Q: What does rev-vdW-DF2 give for a neutral rhodium-on-palladium antisite defect (Rh_Pd) in Sc4Rh2PdZn in R-3m, #166 (calculated in a cell of 32 atoms)?
A: The density of states within about 0.4 eV of the Fermi level is 0.597 states/eV per atom.

Q: What does rVV10 give for a lead atom occupying a vanadium lattice site (Pb_V) in 1T-vanadium disulfide (1/9 substitution)?
A: The density of states within about 0.4 eV of the Fermi level is 0.635 states/eV per atom, the net spin moment of the cell is 0.000 μB and the largest spin moment on one atom is 0.000 μB.